{"compound": "Be1 C2 Ca1 O6", "space_group": "C2, No. 5", "method": "HSE", "net magnetic moment μ [Bohr magnetons per atom]": 0.0}
{"compound": "BeHCl", "space_group": "P21/c", "system": "start: r²SCAN", "method": "GW (G0W0 from r²SCAN)", "calculated energy band gap [eV]": 8.7}
{"compound": "Al4 Cu3 O12 Y1", "space_group": "Im-3, No. 204", "method": "r²SCAN", "theoretical density [g/cm³]": 5.36, "formation energy with respect to competing phases [meV atom⁻¹]": 2, "cohesive energy (E_coh) [eV atom⁻¹]": 5.61}
{"compound": "Al1 Ba2 Ge2 Li1", "space_group": "P-4m2, No. 115", "method": "GGA-PBE", "heat of formation [eV atom⁻¹]": -0.5}